First-principles data

Ru diffusion along the Σ3 (111)[1-10] symmetric tilt grain boundary in fcc Ir
functional: RPBE
remark: the same calculation in r2SCAN missed its lab check
migration energy of the Ru–vacancy pair on Ir sites along [1-10]: 2.26 eV
migration energy of the Ru–vacancy pair on Ir sites along [11-2]: 2.26 eV